{"compound": "amorphous-phase InGaZnO4", "system": "In atom (bonded to 6 O; 3.64 Å from the defect) at an O vacancy (charge +2; the missing O was bonded to 2 In and 1 Zn; nearest metals In at 1.9 Å, In at 2.3 Å, Zn at 2.4 Å, Ga at 3.4 Å and Ga at 3.5 Å)", "method": "r2SCAN", "remark": "not checked against measurements; a learned potential made the glass; includes a lasting rearrangement of the glass; without the cell's charged background, about 0.2 eV higher per unit of positive charge; with the core hole its sign may differ", "initial-state In 1s binding energy relative to the average for indium in the defect-free film [eV]": 0.03, "initial-state chemical shift of the In 1s XPS binding energy from the same atom's defect-free value [eV]": 0.09}